compound; symmetry; method; mean spacing of the layers [Å]
GeBiSbTe4; C2/m; r2SCAN+rVV10; 13.92
Sb4S2SeTe3; Cm; r2SCAN+D3(BJ); 9.850